Relaxed structures from a DFT study of RuCp2 adsorbed on fluorinated anatase TiO2(001), with 4.7 terminal F per nm²

They can include metastable forms and reference structures, such as a clean host or a free molecule. Learned potentials proposed many of the starting structures, and made any amorphous part.

A slab (C10F12H10O66RuTi36), relaxed in r2SCAN+rVV10 with the first 57 atoms held:
135
Lattice="11.3252 0 0 0 11.3252 0 0 0 31" pbc="T T F"
F 3.768 4.335 5.008
F 7.544 4.325 5
F 11.319 4.337 5.009
F 3.769 6.906 5.009
F 7.546 6.896 5.016
F 11.319 6.907 5.008
O 3.77 1.609 5.82
O 7.545 1.607 5.821
O 11.318 1.609 5.819
O 3.769 9.633 5.819
O 7.543 9.63 5.817
O 11.322 9.633 5.818
Ti 3.769 3.296 6.407
Ti 7.545 3.295 6.405
Ti 11.319 3.296 6.407
Ti 3.769 7.946 6.407
Ti 7.545 7.944 6.408
Ti 11.32 7.946 6.406
Ti 3.769 11.283 6.59
Ti 7.544 11.28 6.59
Ti 11.319 11.283 6.589
O 1.882 3.5 6.858
O 5.658 3.503 6.857
O 9.432 3.503 6.857
O 1.882 7.74 6.858
O 5.657 7.74 6.858
O 9.433 7.743 6.859
O 1.882 11.284 6.949
O 5.657 11.283 6.949
O 9.432 11.28 6.949
O 3.77 3.715 8.383
O 7.545 3.715 8.383
O 11.32 3.714 8.383
O 3.77 7.529 8.384
O 7.545 7.529 8.384
O 11.32 7.528 8.384
O 3.769 11.283 8.504
O 7.545 11.282 8.504
O 11.319 11.285 8.504
Ti 1.884 3.74 8.813
Ti 5.659 3.74 8.813
Ti 9.433 3.74 8.813
Ti 1.882 7.504 8.814
Ti 5.657 7.505 8.814
Ti 9.433 7.505 8.814
Ti 1.882 11.285 8.899
Ti 5.657 11.286 8.899
Ti 9.432 11.286 8.899
O 1.883 5.622 9.229
O 5.657 5.622 9.229
O 9.433 5.622 9.229
O 1.882 1.847 9.27
O 5.657 1.847 9.27
O 9.431 1.847 9.27
O 1.881 9.396 9.271
O 5.657 9.396 9.271
O 9.433 9.396 9.272
O 1.845 3.741 10.799
O 5.699 3.741 10.799
O 9.435 3.739 10.805
O 1.889 7.497 10.847
O 5.654 7.497 10.847
O 9.434 7.503 10.848
O 1.872 11.291 10.859
O 5.671 11.292 10.859
O 9.433 11.287 10.857
Ti 1.88 1.864 11.193
Ti 5.661 1.864 11.193
Ti 9.434 1.867 11.193
Ti 1.87 5.624 11.259
Ti 5.674 5.624 11.258
Ti 9.436 5.63 11.251
Ti 1.914 9.372 11.294
Ti 5.628 9.372 11.294
Ti 9.433 9.379 11.289
O 11.316 1.85 11.591
O 3.771 1.9 11.574
O 7.551 1.851 11.591
O 3.772 5.508 11.662
O 7.56 5.573 11.679
O 11.31 5.573 11.681
O 7.547 9.414 11.723
O 11.32 9.414 11.723
O 3.771 9.454 11.665
O 1.879 1.91 13.149
O 5.663 1.912 13.149
O 9.434 1.882 13.156
O 1.858 5.509 13.218
O 5.687 5.506 13.214
O 9.435 5.462 13.231
O 1.887 9.556 13.26
O 5.655 9.555 13.26
O 9.433 9.598 13.259
Ti 3.771 1.94 13.469
Ti 7.544 1.865 13.493
Ti 11.323 1.864 13.493
Ti 3.772 5.464 13.614
F 3.769 7.433 13.584
Ti 7.555 5.215 13.664
Ti 11.315 5.215 13.668
Ti 0.004 9.826 13.68
Ti 7.538 9.827 13.681
Ti 3.771 9.723 13.766
O 3.771 0.176 14.063
O 3.769 3.691 14.072
O 0.011 0.202 14.246
O 7.53 0.203 14.245
O 7.548 3.536 14.26
O 11.321 3.535 14.259
F 0.003 6.21 15.119
F 7.543 6.215 15.112
F 0.011 8.814 15.116
F 7.529 8.819 15.12
H 5.154 6.868 15.531
F 3.774 9.208 15.468
H 2.417 6.886 15.575
C 4.518 6.099 15.945
C 3.057 6.111 15.973
C 2.635 4.974 16.741
C 4.951 4.955 16.698
H 5.98 4.663 16.841
H 1.608 4.699 16.925
C 3.796 4.274 17.18
H 3.8 3.371 17.771
Ru 3.832 6.323 17.968
H 5.248 8.837 18.24
H 2.564 8.911 18.274
C 3.181 8.216 18.821
C 4.607 8.177 18.803
C 2.72 7.145 19.647
C 5.03 7.082 19.617
H 6.052 6.787 19.799
H 1.689 6.906 19.856
C 3.863 6.443 20.139
H 3.848 5.585 20.792

A slab (C10F12H10O66RuTi36), relaxed in r2SCAN+rVV10 with the first 57 atoms held:
135
Lattice="11.3252 0 0 0 11.3252 0 0 0 31" pbc="T T F"
F 3.768 4.335 5.008
F 7.544 4.325 5
F 11.319 4.337 5.009
F 3.769 6.906 5.009
F 7.546 6.896 5.016
F 11.319 6.907 5.008
O 3.77 1.609 5.82
O 7.545 1.607 5.821
O 11.318 1.609 5.819
O 3.769 9.633 5.819
O 7.543 9.63 5.817
O 11.322 9.633 5.818
Ti 3.769 3.296 6.407
Ti 7.545 3.295 6.405
Ti 11.319 3.296 6.407
Ti 3.769 7.946 6.407
Ti 7.545 7.944 6.408
Ti 11.32 7.946 6.406
Ti 3.769 11.283 6.59
Ti 7.544 11.28 6.59
Ti 11.319 11.283 6.589
O 1.882 3.5 6.858
O 5.658 3.503 6.857
O 9.432 3.503 6.857
O 1.882 7.74 6.858
O 5.657 7.74 6.858
O 9.433 7.743 6.859
O 1.882 11.284 6.949
O 5.657 11.283 6.949
O 9.432 11.28 6.949
O 3.77 3.715 8.383
O 7.545 3.715 8.383
O 11.32 3.714 8.383
O 3.77 7.529 8.384
O 7.545 7.529 8.384
O 11.32 7.528 8.384
O 3.769 11.283 8.504
O 7.545 11.282 8.504
O 11.319 11.285 8.504
Ti 1.884 3.74 8.813
Ti 5.659 3.74 8.813
Ti 9.433 3.74 8.813
Ti 1.882 7.504 8.814
Ti 5.657 7.505 8.814
Ti 9.433 7.505 8.814
Ti 1.882 11.285 8.899
Ti 5.657 11.286 8.899
Ti 9.432 11.286 8.899
O 1.883 5.622 9.229
O 5.657 5.622 9.229
O 9.433 5.622 9.229
O 1.882 1.847 9.27
O 5.657 1.847 9.27
O 9.431 1.847 9.27
O 1.881 9.396 9.271
O 5.657 9.396 9.271
O 9.433 9.396 9.272
O 1.89 3.739 10.809
O 5.657 3.743 10.805
O 9.425 3.739 10.809
O 1.879 7.506 10.847
O 5.657 7.499 10.849
O 9.435 7.506 10.847
O 1.924 11.287 10.851
O 5.657 11.29 10.857
O 9.39 11.287 10.851
Ti 1.885 1.871 11.193
Ti 5.657 1.867 11.193
Ti 9.429 1.871 11.193
Ti 1.849 5.629 11.28
Ti 5.658 5.62 11.273
Ti 9.466 5.629 11.28
Ti 1.9 9.376 11.275
Ti 5.657 9.368 11.268
Ti 9.414 9.376 11.275
O 11.32 1.82 11.572
O 3.774 1.881 11.592
O 7.54 1.88 11.592
O 3.77 5.585 11.706
O 7.545 5.585 11.705
O 11.32 5.558 11.65
O 3.783 9.428 11.698
O 7.53 9.429 11.698
O 11.319 9.497 11.677
O 1.886 1.821 13.149
O 9.428 1.821 13.149
O 5.657 1.859 13.156
O 5.658 5.41 13.235
O 1.877 5.462 13.241
O 9.438 5.463 13.24
O 1.912 9.502 13.24
O 9.402 9.5 13.24
O 5.657 9.545 13.256
Ti 11.32 1.772 13.466
Ti 3.768 1.855 13.493
Ti 7.546 1.855 13.493
F 11.323 7.578 13.592
Ti 11.319 9.559 13.625
Ti 3.761 5.203 13.662
Ti 7.554 5.203 13.662
Ti 3.778 9.813 13.685
Ti 7.535 9.812 13.684
Ti 11.32 5.313 13.762
O 11.319 0.014 14.056
O 11.32 3.535 14.064
O 3.774 0.18 14.243
O 7.541 0.179 14.243
O 3.751 3.513 14.26
O 7.564 3.513 14.259
F 3.76 6.264 15.063
F 7.555 6.262 15.064
F 3.762 8.866 15.169
F 7.549 8.863 15.167
F 11.319 5.816 15.468
H 9.959 8.135 15.573
H 1.369 8.164 15.586
C 0.722 8.935 15.977
C 10.586 8.92 15.97
C 1.134 10.096 16.718
C 10.142 10.07 16.706
H 9.11 10.345 16.859
H 2.158 10.393 16.88
C 11.29 10.783 17.159
H 11.277 0.371 17.732
Ru 11.308 8.752 17.989
H 10.218 6.081 18.249
H 1.558 6.359 18.458
C 10.729 6.832 18.831
C 0.819 6.98 18.941
C 10.116 7.88 19.584
H 9.055 8.043 19.692
C 1.083 8.12 19.759
H 2.058 8.497 20.024
C 11.154 8.677 20.157
H 11.015 9.546 20.782

A slab (C10F12H10O66RuTi36), relaxed in r2SCAN+rVV10 with the first 57 atoms held:
135
Lattice="11.3252 0 0 0 11.3252 0 0 0 31" pbc="T T F"
F 3.768 4.335 5.008
F 7.544 4.325 5
F 11.319 4.337 5.009
F 3.769 6.906 5.009
F 7.546 6.896 5.016
F 11.319 6.907 5.008
O 3.77 1.609 5.82
O 7.545 1.607 5.821
O 11.318 1.609 5.819
O 3.769 9.633 5.819
O 7.543 9.63 5.817
O 11.322 9.633 5.818
Ti 3.769 3.296 6.407
Ti 7.545 3.295 6.405
Ti 11.319 3.296 6.407
Ti 3.769 7.946 6.407
Ti 7.545 7.944 6.408
Ti 11.32 7.946 6.406
Ti 3.769 11.283 6.59
Ti 7.544 11.28 6.59
Ti 11.319 11.283 6.589
O 1.882 3.5 6.858
O 5.658 3.503 6.857
O 9.432 3.503 6.857
O 1.882 7.74 6.858
O 5.657 7.74 6.858
O 9.433 7.743 6.859
O 1.882 11.284 6.949
O 5.657 11.283 6.949
O 9.432 11.28 6.949
O 3.77 3.715 8.383
O 7.545 3.715 8.383
O 11.32 3.714 8.383
O 3.77 7.529 8.384
O 7.545 7.529 8.384
O 11.32 7.528 8.384
O 3.769 11.283 8.504
O 7.545 11.282 8.504
O 11.319 11.285 8.504
Ti 1.884 3.74 8.813
Ti 5.659 3.74 8.813
Ti 9.433 3.74 8.813
Ti 1.882 7.504 8.814
Ti 5.657 7.505 8.814
Ti 9.433 7.505 8.814
Ti 1.882 11.285 8.899
Ti 5.657 11.286 8.899
Ti 9.432 11.286 8.899
O 1.883 5.622 9.229
O 5.657 5.622 9.229
O 9.433 5.622 9.229
O 1.882 1.847 9.27
O 5.657 1.847 9.27
O 9.431 1.847 9.27
O 1.881 9.396 9.271
O 5.657 9.396 9.271
O 9.433 9.396 9.272
O 1.844 3.741 10.8
O 5.697 3.741 10.799
O 9.434 3.739 10.805
O 1.888 7.497 10.847
O 5.653 7.497 10.847
O 9.433 7.502 10.848
O 1.871 11.291 10.859
O 5.669 11.291 10.859
O 9.432 11.287 10.857
Ti 1.879 1.864 11.193
Ti 5.66 1.864 11.193
Ti 9.432 1.867 11.193
Ti 1.868 5.624 11.259
Ti 5.673 5.624 11.258
Ti 9.434 5.63 11.251
Ti 1.913 9.372 11.295
Ti 5.627 9.372 11.294
Ti 9.432 9.379 11.289
O 11.315 1.85 11.591
O 3.77 1.899 11.573
O 7.55 1.85 11.591
O 3.77 5.508 11.661
O 7.559 5.573 11.68
O 11.309 5.573 11.681
O 7.546 9.414 11.723
O 11.319 9.414 11.723
O 3.77 9.453 11.666
O 1.877 1.908 13.149
O 5.662 1.909 13.149
O 9.432 1.881 13.156
O 1.856 5.509 13.218
O 5.686 5.507 13.215
O 9.434 5.462 13.231
O 1.886 9.555 13.261
O 5.654 9.554 13.261
O 9.432 9.598 13.259
Ti 3.77 1.938 13.468
Ti 7.543 1.864 13.493
Ti 11.322 1.863 13.493
Ti 3.771 5.464 13.613
F 3.768 7.431 13.588
Ti 7.554 5.214 13.665
Ti 11.314 5.214 13.667
Ti 0.003 9.825 13.681
Ti 7.537 9.826 13.681
Ti 3.77 9.721 13.768
O 3.77 0.174 14.064
O 3.768 3.689 14.068
O 0.009 0.202 14.246
O 7.53 0.202 14.245
O 7.546 3.535 14.259
O 11.32 3.534 14.259
F 0.001 6.209 15.119
F 7.541 6.213 15.114
F 0.01 8.813 15.116
F 7.529 8.816 15.118
H 5.144 6.865 15.548
F 3.772 9.206 15.469
H 2.408 6.875 15.582
C 3.047 6.098 15.974
C 4.509 6.09 15.952
C 4.942 4.938 16.693
C 2.625 4.95 16.727
H 5.971 4.647 16.837
H 1.598 4.67 16.902
C 3.787 4.248 17.162
H 3.791 3.338 17.742
Ru 3.813 6.286 17.976
H 2.48 8.835 18.34
H 5.165 8.832 18.271
C 4.549 8.146 18.831
C 3.123 8.148 18.867
C 5.011 7.05 19.622
C 2.7 7.052 19.681
H 6.042 6.779 19.786
H 1.678 6.783 19.898
C 3.867 6.373 20.148
H 3.883 5.504 20.787

A slab (C10F12H10O66RuTi36), relaxed in r2SCAN+rVV10 with the first 57 atoms held:
135
Lattice="11.3252 0 0 0 11.3252 0 0 0 31" pbc="T T F"
F 3.768 4.335 5.008
F 7.544 4.325 5
F 11.319 4.337 5.009
F 3.769 6.906 5.009
F 7.546 6.896 5.016
F 11.319 6.907 5.008
O 3.77 1.609 5.82
O 7.545 1.607 5.821
O 11.318 1.609 5.819
O 3.769 9.633 5.819
O 7.543 9.63 5.817
O 11.322 9.633 5.818
Ti 3.769 3.296 6.407
Ti 7.545 3.295 6.405
Ti 11.319 3.296 6.407
Ti 3.769 7.946 6.407
Ti 7.545 7.944 6.408
Ti 11.32 7.946 6.406
Ti 3.769 11.283 6.59
Ti 7.544 11.28 6.59
Ti 11.319 11.283 6.589
O 1.882 3.5 6.858
O 5.658 3.503 6.857
O 9.432 3.503 6.857
O 1.882 7.74 6.858
O 5.657 7.74 6.858
O 9.433 7.743 6.859
O 1.882 11.284 6.949
O 5.657 11.283 6.949
O 9.432 11.28 6.949
O 3.77 3.715 8.383
O 7.545 3.715 8.383
O 11.32 3.714 8.383
O 3.77 7.529 8.384
O 7.545 7.529 8.384
O 11.32 7.528 8.384
O 3.769 11.283 8.504
O 7.545 11.282 8.504
O 11.319 11.285 8.504
Ti 1.884 3.74 8.813
Ti 5.659 3.74 8.813
Ti 9.433 3.74 8.813
Ti 1.882 7.504 8.814
Ti 5.657 7.505 8.814
Ti 9.433 7.505 8.814
Ti 1.882 11.285 8.899
Ti 5.657 11.286 8.899
Ti 9.432 11.286 8.899
O 1.883 5.622 9.229
O 5.657 5.622 9.229
O 9.433 5.622 9.229
O 1.882 1.847 9.27
O 5.657 1.847 9.27
O 9.431 1.847 9.27
O 1.881 9.396 9.271
O 5.657 9.396 9.271
O 9.433 9.396 9.272
O 1.88 3.742 10.805
O 5.657 3.741 10.805
O 9.435 3.742 10.805
O 1.89 7.501 10.845
O 5.657 7.502 10.847
O 9.424 7.501 10.846
O 1.877 11.287 10.86
O 5.657 11.287 10.858
O 9.437 11.287 10.86
Ti 1.878 1.867 11.198
Ti 5.657 1.866 11.196
Ti 9.436 1.867 11.199
Ti 1.884 5.627 11.261
Ti 5.658 5.627 11.259
Ti 9.431 5.627 11.26
Ti 1.882 9.372 11.282
Ti 5.657 9.372 11.281
Ti 9.432 9.372 11.282
O 3.768 1.864 11.593
O 7.546 1.864 11.593
O 11.32 1.869 11.604
O 3.772 5.593 11.686
O 7.543 5.593 11.686
O 11.32 5.606 11.683
O 3.771 9.408 11.711
O 7.543 9.409 11.711
O 11.32 9.392 11.706
O 1.881 1.882 13.155
O 5.657 1.878 13.151
O 9.433 1.883 13.155
O 1.885 5.428 13.214
O 5.658 5.425 13.217
O 9.43 5.428 13.214
O 1.883 9.574 13.248
O 9.431 9.573 13.248
O 5.657 9.572 13.251
Ti 3.771 1.865 13.501
Ti 7.543 1.865 13.501
Ti 11.32 1.871 13.518
Ti 3.772 5.211 13.663
Ti 7.543 5.211 13.663
Ti 11.32 5.229 13.657
Ti 3.772 9.821 13.69
Ti 7.543 9.821 13.69
Ti 11.319 9.811 13.686
O 3.772 0.193 14.232
O 7.543 0.194 14.232
O 11.319 0.182 14.206
O 11.32 3.552 14.247
O 3.773 3.53 14.26
O 7.542 3.53 14.26
F 11.32 6.292 15.046
F 3.767 6.269 15.054
F 7.547 6.269 15.054
F 3.753 8.855 15.146
F 7.561 8.856 15.147
F 11.32 8.881 15.17
H 1.892 2.318 15.668
H 9.426 2.323 15.671
H 1.836 10.997 16.329
H 9.472 11.003 16.337
C 1.846 1.893 16.659
C 9.474 1.9 16.662
C 1.822 0.508 17.01
C 9.492 0.516 17.017
Ru 11.323 1.462 17.743
C 1.817 2.662 17.862
C 9.511 2.672 17.864
H 1.828 3.739 17.923
H 9.504 3.749 17.923
C 1.783 0.422 18.434
C 9.535 0.433 18.441
C 1.779 1.751 18.96
C 9.547 1.763 18.963
H 1.76 10.835 19.009
H 9.555 10.847 19.018
H 1.753 2.019 20.004
H 9.578 2.033 20.007
